DFT results

Compound & Symmetry & Case & Functional & Remark & Formation enthalpy [eV] \\
\hline
monoclinic YNbO₄ (yttrium niobate) & P2₁ & neutral vacancy on the Nb sublattice, 24-atom cell, from the pure elements & DFT (PBEsol) & - & 14.18 \\
trigonal CrMo₃N₄ & P3̄m1 & neutral vacancy on the Cr sublattice, 32-atom cell, from the pure elements & DFT (PBEsol) & - & 0.32 \\
clausthalite (lead selenide) & - & neutral vacancy on the Se sublattice, 32-atom cell, Pb-rich & PET-OMat-S (machine-learned potential) & - & 1.10 \\
trigonal MoHfS₃Te & P3m1 & neutral vacancy on the Te sublattice, 24-atom cell, from the pure elements & PET-OMat-S (machine-learned potential) & doubtful: it includes the strain energy of another functional's geometry & 2.39 \\